{"compound": "BaFeSi4O10", "space_group": "P2_12_12", "method": "r2SCAN+U", "one-dimensional rms displacement of Ba atoms at 298 K [Å]": 0.114, "one-dimensional rms displacement of Fe atoms at 298 K [Å]": 0.090, "one-dimensional rms displacement of Si atoms at 298 K [Å]": 0.080, "one-dimensional rms displacement of O atoms at 298 K [Å]": 0.121}
{"compound": "CdGeN2", "space_group": "I-42d", "method": "r2SCAN", "one-dimensional rms displacement of Cd atoms at 298 K [Å]": 0.079, "one-dimensional rms displacement of Ge atoms at 298 K [Å]": 0.058, "one-dimensional rms displacement of N atoms at 298 K [Å]": 0.071}